Hf1 Mo1 Ni1 Ti1(110) (space group F-43m), 4.4 Å thick
functional: mBEEF
DOS within ~0.2 eV of EF: 0.815 states/eV per atom

Cr1 N6 Ti5 (space group C2/m)
functional: DFT (PBEsol)
remark: not the ground state
magnetic moment: 0.2 μB per atom

Cd1 Se4 Te1 Zn4 (space group Imm2)
functional: HSE06 hybrid DFT
mean atomic volume: 25 Å3/atom

HoVO4 (space group I41/amd)
functional: HISS
largest single-site spin moment (m_max): 3.951 Bohr magnetons

Cd3 Mg3 S5 Te1 (space group Cm), neutral Mg-on-Cd antisite (site 3 of 3), 36-atom supercell, referenced to the pure elements
functional: DFT (PBEsol)
defect formation enthalpy ΔHf: -1.5 eV

Al3 Ga5 P2 Sb6 (space group Pm)
functional: HSE06 hybrid DFT
remark: doubtful: it includes the strain energy of another functional's geometry
enthalpy of formation: -0.3 eV per atom

Ir1 Ni3 Si4 Zr2 (space group P-4m2), Zr-site Ta, site fraction 1/8
functional: PET-OMAD-S (machine-learned potential)
ΔE_sub: 1.8 eV

Ag1 Mo6 Pt1 (space group Pm-3)
functional: rSCAN
DOS within ~0.4 eV of EF: 0.901 states/eV per atom

Hf2 Pt9 Zn1 (space group P4/mmm), Hf-site Ti, site fraction 1/8
functional: DFT (PBEsol)
DOS within ~0.4 eV of EF: 0.503 states/eV per atom

Cd1 Ga6 N2 P5 (space group C2), long dopant–dopant distance
functional: optPBE-vdW
calculated HOMO-LUMO gap: 0.000 eV

Ga1 Mg1 Sc1 (space group F-43m)
functional: GW (G0W0 from r²SCAN)
remark: doubtful: the gap is so narrow that the bands may be crossed or inverted
calculated minimum direct band gap: 0.618 eV

Ag1 Ca2 Pd4 Sb3 (space group P-4m2), Pd-site In (site 1 of 3), 25% In doping
functional: vdW-DF3-opt1
DOS within ~0.4 eV of EF: 0.356 states/eV per atom